Simulation summary

[DFT-LDA] Hf3CN2 in P2/m, substitutional boron impurity at the nitrogen site (BN) (site 2 of 3), 1 in 8: density of states within about 0.4 eV of the Fermi level = 0.232 states/eV per atom
[LAK] CsK3P2O6F2 in Pmn21 (remark: doubtful: it includes the strain energy of another functional's geometry): energy of mixing from K2PO3F and Cs2PO3F in the Pnma structure = 29.53 meV/atom